Q: What does r2SCAN give for Li_Cu (site 2 of 3) in SnCu2Au (Amm2, orthorhombic) (Li doping level: 25%)?
A: The unit cell dimension a is 4.435 Å, the cell length b is 5.942 Å, the lattice parameter c is 9.751 Å, the average bond length at the dopant site (12 nearest neighbors) is 2.817 Å and the relative variation of the volume per atom is 0.143 %.

Task: estimate the r2SCAN result for Pb substituting for Al in Cu4Al (P213) (12.5% Pb).
Answer: unit cell dimension a 6.302 Å, average bond length at the dopant site (12 nearest neighbors) 2.679 Å and relative variation of the volume per atom 2.663 %

Task: estimate the r2SCAN result for CdGe2O5 (P-1, triclinic).
Answer: unit cell dimension a 5.347 Å, cell length b 5.537 Å and lattice parameter c 6.925 Å

Q: What does r2SCAN give for LaNi2GeN (C2/c)?
A: The unit cell dimension a is 3.681 Å, the cell length b is 11.35 Å and the lattice parameter c is 6.987 Å.

Task: estimate the r2SCAN result for HgTe (P3221).
Answer: unit cell dimension a 4.675 Å and lattice parameter c 10.39 Å

Q: What does r2SCAN give for In_Sn in Ca2SnO4 (dicalcium stannate) (Imma, orthorhombic) (sublattice concentration 1/4)?
A: The unit cell dimension a is 6.509 Å, the cell length b is 6.637 Å, the lattice parameter c is 9.552 Å, the average bond length at the dopant site (6 nearest neighbors) is 2.202 Å and the relative variation of the volume per atom is 0.730 %.

Q: What does r2SCAN+D3(BJ) give for P_Se (site 2 of 6) in AlIn3Se6 (Cm, monoclinic) (sublattice concentration 1/18)?
A: The unit cell dimension a is 6.904 Å, the cell length b is 3.937 Å, the lattice parameter c is 19.14 Å, the average bond length at the dopant site (3 nearest neighbors) is 2.552 Å and the relative variation of the volume per atom is -0.059 %.

Task: estimate the r2SCAN result for Pt substituting for Pd in Y3Pd2Sn3 (P31m) (1 in 6).
Answer: unit cell dimension a 7.635 Å, lattice parameter c 3.726 Å, average bond length at the dopant site (9 nearest neighbors) 2.948 Å and relative variation of the volume per atom -0.018 %

Task: estimate the r2SCAN result for Mo_Sb in Cu3SbTe4 (Pmn21, orthorhombic) (sublattice concentration 1/4).
Answer: unit cell dimension a 8.521 Å, cell length b 7.329 Å, lattice parameter c 7.042 Å, average bond length at the dopant site (4 nearest neighbors) 2.589 Å and relative variation of the volume per atom -1.304 %

Task: estimate the r2SCAN result for Cd_In (site 1 of 3) in GaIn7P8 (Fmm2, orthorhombic) (sublattice concentration 1/14).
Answer: unit cell dimension a 8.272 Å, cell length b 16.49 Å, lattice parameter c 11.70 Å, average bond length at the dopant site (4 nearest neighbors) 2.556 Å and relative variation of the volume per atom -0.196 %

Q: What does r2SCAN give for Nb2Ta4C5 (C2/m, monoclinic)?
A: The unit cell dimension a is 5.458 Å, the cell length b is 9.444 Å, the lattice parameter c is 5.451 Å and the cell angle beta (conventional cell) is 109.4 degrees.

Q: What does r2SCAN give for AlGa2Ti4Ge5 (C2, monoclinic)?
A: The unit cell dimension a is 5.235 Å, the cell length b is 5.235 Å and the lattice parameter c is 14.18 Å.